bare Cu(111), reaction HfCp(NMe2)3 → C11H22HfN3* + H* (by C-H scission; HfCp(NMe2)3 = (cyclopentadienyl)tris(dimethylamido)hafnium) at a full inhibitor layer of benzenethiol (bound by PhSH → C6H5S* + ½ H2; 5.4 per nm²), less one molecule per cell,, 1.48 nm² cell by r²SCAN+rVV10 (remark: not checked against measurements; a product has no bond to the surface, and might desorb; a surface atom is drawn up, over an unknown barrier) -> ΔEr for forming the adsorbed products from the non-interacting reactants 0.72 eV
the reaction SiCl3F* → SiCl3* + F* on Si-terminated tetragonal MoSi2(112) by optB88-vdW//rev-vdW-DF2 (remark: not checked against measurements) -> reaction energy for separately adsorbed reactants and products -1.22 eV
C₂H₄* + O* → CH₂CH* + OH* on Ru(10-15) by r²SCAN+rVV10//rev-vdW-DF2 (remark: not checked against measurements) -> reaction energy for separately adsorbed reactants and products 0.27 eV
disordered RuO₂ on Ru(0001) with an OH density of 3.8 nm⁻² (ruthenium native-oxide model), reaction O-H* + HfCl4 → O-HfCl3* + HCl at a full inhibitor layer of acetylacetone (enol) (bound by Hacac + OH* → C5H7O2* + H2O; 2.5 per nm²), less one molecule per cell,, 1.57 nm² of surface per supercell by rev-vdW-DF2//r²SCAN+rVV10 (remark: not checked against measurements; its electronic state is in doubt; one patch of a glass that a learned potential made) -> reaction energy including product desorption, relative to the separated reactants -1.41 eV
the reaction cyclo[C(CH2)CCHCHCH]* → cyclo[C(CH2)CCCHCH]* + H* on Sc/Si-terminated ScSi(010) (axes c < a < b) by rev-vdW-DF2 (remark: not checked against measurements) -> reaction energy for separately adsorbed reactants and products 0.16 eV
transfer of one hydrogen atom from adsorbed Mo(NH)I to the Mo/N-terminated β-Mo₂N(001) surface to leave adsorbed MoNI by rev-vdW-DF2 (remark: this method puts whole depositions too far uphill; the program warned about an electronic state) -> reaction energy for separately adsorbed reactants and products -0.06 eV
otherwise H-passivated 4H-SiC(000-1) surface with bilayer-high steps, reaction B(CH3)3(g) → B(CH3)2* + CH3* (dissociative adsorption; B(CH3)2 goes to the C atom and CH3 to the Si atom) at an atom of a step's edge and the lower terrace's nearest (bare Si and bare C), slab model with a 2.62 nm² lateral cell by RPBE//r²SCAN+rVV10 (remark: not checked against measurements) -> energy of reaction, from isolated reactants to product -0.34 eV
SiHI(ads) → SiI(ads) + H(ads) on Si-terminated PtSi(011) (axes b < a < c) by RPBE//rev-vdW-DF2 (remark: not checked against measurements) -> reaction energy for separately adsorbed reactants and products -0.52 eV
Ti(CH₂)* → Ti* + CH₂* on the N/Ti-terminated (100) surface of TiN by optB88-vdW//rev-vdW-DF2 (remark: this method puts whole depositions too far uphill) -> reaction energy for separately adsorbed reactants and products 1.68 eV
amorphous Si3N4 with 4.3 NH2 and 4.3 NH per nm², reaction MoO2Br2 → MoO2Br2* (in which the surface's Si-N bond parts), 1.16 nm² cell by r²SCAN+rVV10 (remark: not checked against measurements; its edge-sharing tetrahedra may be unusually reactive; one patch of a glass that a learned potential made; the slab has a lower form) -> reaction energy before product desorption, relative to the separated reactants, with the surface annealed -1.52 eV
elementary step CNH* + * → NH* + C* on Ni(111) by rev-vdW-DF2 (remark: not checked against measurements) -> reaction energy for separately adsorbed reactants and products 0.13 eV
the reaction SiH* → H* + Si* on Si-terminated NbSi2(10-12) by optB88-vdW//rev-vdW-DF2 (remark: not checked against measurements) -> reaction energy for separately adsorbed reactants and products -0.05 eV
amorphous HfO₂ with 6.7 OH/nm², reaction [C4H9S]* + MoO2Cl2 → Cl* + [C4H9S]MoO2Cl at a full inhibitor layer of butanethiol (bound by BuSH + OH* → C4H9S* + H2O; 3.3 per nm²), 1.19 nm² of surface per supercell by rev-vdW-DF2//r²SCAN+rVV10 (remark: not checked against measurements; one patch of a glass that a learned potential made; the separated products may be too high) -> reaction energy including product desorption, relative to the separated reactants -0.25 eV
amorphous WO₃ surface bearing 4.1 OH groups per square nanometer, a model of the native oxide on W metal, reaction O-H* + Ru(EtCp)2 → O-Ru(EtCp)* + EtCpH (Ru(EtCp)2 = bis(ethylcyclopentadienyl)ruthenium) at a full inhibitor layer of acetic acid (bound by AcOH + OH* → C2H3O2* + H2O; 3.4 per nm²), less one molecule per cell,, 1.46 nm² of surface per supercell by r²SCAN+rVV10 (remark: not checked against measurements; one patch of a glass that a learned potential made; the separated products may be too high) -> reaction energy including product desorption, relative to the separated reactants 0.99 eV
the reaction Ta(NH)F5* → Ta(NH)F4* + F* on N-terminated ε-TaN(10-11) by rev-vdW-DF2 (remark: this method puts whole depositions too far uphill) -> reaction energy for separately adsorbed reactants and products -1.21 eV
dissociation step *CCHCHCCHCC → *CHCCHCC + *CHC on the (110) facet of Mo by RPBE//rev-vdW-DF2 (remark: not checked against measurements) -> reaction energy for separately adsorbed reactants and products -0.60 eV
α-cristobalite SiO₂(101) surface with 4.9 single silanols/nm², etch step (*O)SnF3 + HF(g) + H2O(g) → *OH + H2O(g) + SnF4(g) (HF breaking the last Sn-O back bond, with H2O as the proton's relay; once the site has reacted with 2 HF; Sn in place of the reacting Si atom; the site also has a dative bond to *OH), simulation box with 1.63 nm² in-plane area by r²SCAN+rVV10 (remark: not checked against measurements) -> E(separated products) − E(separated reactants) at the best site found 1.05 eV
fluorinated α-Al2O3(0001), with 15.3 F per nm², ligand transfer F* + AlCl(CH3)2 → Cl* + AlF(CH3)2, which hands Cl to a top Al atom (originally bonded to 3 O and 3 F; already with 2 Cl in place of as many F), 1.37 nm² cell by ωB97M-V//r²SCAN+rVV10 (remark: not checked against measurements; a surface atom is also pulled from its site; the product has a lower form) -> reaction energy at infinite separation of both reactants and products 1.77 eV, product desorption energy 1.62 eV
amorphous TiO2, reaction Ti-O + NH3 → Ti-NH2 + H-O of one molecule with one Ti-O bond, at one 1.79 Å bond picked for a low product, with the attacked Ti bonded to 5 O, and the leaving O to 2 Ti at an angle of 138° to the bond by rev-vdW-DF2 on r²SCAN+rVV10 geometries (remark: the same calculation in r2SCAN+rVV10 missed its lab check on reaction energies; a learned potential made the glass; other bonds change too; the search is unsure in glasses with a metal; the attacked bond doesn't fully break) -> energy change on reaction, starting from the free gas and the gas-free glass (negative when favoured) -0.15 eV
the reaction CH2CHCH2* → CH2CCH2* + H* on Al-terminated θ-CuAl2(001) by optB88-vdW//rev-vdW-DF2 (remark: not checked against measurements) -> reaction energy for separately adsorbed reactants and products 0.37 eV
Si(100)-(2×1):F with one F on each dimer atom, etch step (*Si)2SiF2 → the surface without it + SiF2(g) (SiF2 leaving; once the site has reacted with 1 F2), periodic surface cell, 1.18 nm² in area by HSE06-D3(BJ)//r²SCAN+rVV10 (remark: not checked against measurements) -> reaction energy excluding product desorption 2.78 eV
bare W(110) slab, reaction HfCp(NMe2)3 → C11H22HfN3* + H* (by C-H scission; HfCp(NMe2)3 = (cyclopentadienyl)tris(dimethylamido)hafnium) at a full inhibitor layer of hexafluoroacetylacetone (enol) (bound by Hhfac → C5HO2F6* + ½ H2; 2.0 per nm²), less one molecule per cell,, 1.48 nm² of surface per supercell by rev-vdW-DF2//r²SCAN+rVV10 (remark: not checked against measurements) -> ΔEr for forming the adsorbed products from the non-interacting reactants -2.48 eV
reaction Rh(MeCp)* + O* → Rh(cyclo[C(CH2)CHCHCHCH])* + OH* on Rh(111) by RPBE//rev-vdW-DF2 (remark: this method puts whole depositions too far uphill) -> reaction energy for separately adsorbed reactants and products 0.91 eV
splitting of C₂H₅* into CH₃* and CH₂* on the NiSi₂(111) surface with silicon as the outermost layer by RPBE//rev-vdW-DF2 (remark: not checked against measurements) -> reaction energy for separately adsorbed reactants and products 0.55 eV
bare rutile SnO2(110), reaction SiMe3(NMe2) → SiMe3* + NMe2* (dissociative adsorption), slab model with a 1.29 nm² lateral cell by HSE06-D3(BJ)//r²SCAN+rVV10 (remark: not checked against measurements; charge probably enters the slab's conduction band, so it's sensitive to the k-mesh and method; its electronic state is in doubt; sensitive to the slab's thickness; the path was followed in a higher electronic state) -> energy of reaction, from isolated reactants to product -2.61 eV
reaction Al(CH3CH(CH2)CH3)(MeCp)* → Al(MeCp)* + CH3CH(CH2)CH3* on Al/Sc-terminated Al3Sc(111) by RPBE//rev-vdW-DF2 (remark: this method puts whole depositions too far uphill) -> reaction energy for separately adsorbed reactants and products -0.38 eV
MoBr₄* + SiCl₃* -> MoBr₃* + SiBrCl₃* on Si-terminated Mo₃Si (110) by RPBE//rev-vdW-DF2 (remark: this method puts whole depositions too far uphill; an adsorbed state has a lower form, perhaps behind a barrier) -> reaction energy for separately adsorbed reactants and products 0.54 eV
SiI₂(ads) → SiI(ads) + I(ads) on Si-terminated IrSi(011) (axes b < a < c) by r²SCAN+rVV10//rev-vdW-DF2 (remark: not checked against measurements; an adsorbate has partly split) -> reaction energy for separately adsorbed reactants and products 0.06 eV
CH₃NCH* → CH₃N* + CH* on the Si-terminated HfSi(210) surface (b < c < a) by optB88-vdW//rev-vdW-DF2 (remark: not checked against measurements) -> reaction energy for separately adsorbed reactants and products -0.97 eV
the reaction CH3Cl* → CH3* + Cl* on Ni-terminated δ-Ni2Si(100) (axes b < a < c) by rev-vdW-DF2 (remark: not checked against measurements) -> reaction energy for separately adsorbed reactants and products -1.08 eV
the reaction Ir(CH2CHCH2)* → Ir(CH2CHCH)* + H* on Al/Ir-terminated IrAl(110) by RPBE//rev-vdW-DF2 (remark: this method puts whole depositions too far uphill) -> reaction energy for separately adsorbed reactants and products 0.09 eV
the reaction CN* → C* + N* on Si-terminated ZrSi2(021) (axes c < a < b) by rev-vdW-DF2 (remark: not checked against measurements) -> reaction energy for separately adsorbed reactants and products -0.91 eV